We ran PET-OMat-S (machine-learned potential) on zinc-blende aluminium phosphide (sheared by +3% between the [110] and [001] axes) and found that its energy relative to the unstrained cell is 3.553 meV/atom and its shear stress is 1.818 GPa.